SnIrMg in F-43m, No. 216
functional: derived from r²SCAN, and from the RPA on the lowest face (on RPBE's orbitals, with r²SCAN's relaxation)
ratio of shear modulus times atomic spacing to surface energy by the RPA: 8.8